First-principles data

ordered In0.5Ga0.25Al0.25N [Imm2, orthorhombic], +2% biaxial strain in the (001) plane / GGA-PBEsol / electron effective mass 0.12 m_e
Hf3Ru4Zn [R-3m, rhombohedral], +1% biaxial strain in the (0001) plane / SevenNet-0 (machine-learned potential) / energy relative to the unstrained cell 1.708 meV/atom / mean in-plane stress, positive in tension 1.696 GPa
ScAgNiGa [P6_3mc, hexagonal] / HSE (remark: doubtful: it includes the strain energy of another functional's geometry) / formation energy -0.44 eV/atom
ordered Ta0.5Nb0.5W0.5Mo0.5 [F-43m, cubic], +2.25% uniaxial strain along [001] / HISS / volume 16.7 Å³/atom
VIr2 [Cmcm, orthorhombic] / GGA-PBEsol / formation energy -0.43 eV/atom
Ca6Al2O [Fm-3m, cubic], on the lattice of Ca6In2O / SevenNet-l3i5 (machine-learned potential) / bulk modulus 26 GPa
C (carbon) [C2/m, monoclinic], -0.5% uniaxial strain along [100] / r²SCAN / longest distance from C to its first shell of neighbours 1.585 Å / mean transverse strain 0.030 %
ordered Ga0.25Al0.75As [R3m, rhombohedral], -2% biaxial strain in the (0001) plane / GGA-PBEsol / strain normal to the (0001) plane 1.083 %
MoPt2S6 [C2/m, monoclinic] / r2SCAN+rVV10 / volume 19.1 Å³/atom
Ti2V2C3 [R3m, rhombohedral], at 3 GPa / GFN1-xTB (tight binding) / volume 9.8 Å³/atom
Rb2SiH5F [I4mm, tetragonal] / PET-MAD-S 1.6 (machine-learned potential) / lowest optical phonon at the zone centre (negative if imaginary) 80.14 cm⁻¹
TmMn2Ge2 [I4/mmm, tetragonal], +3% biaxial strain in the (110) plane, other dimensions held / HSE / theoretical band gap 0.00 eV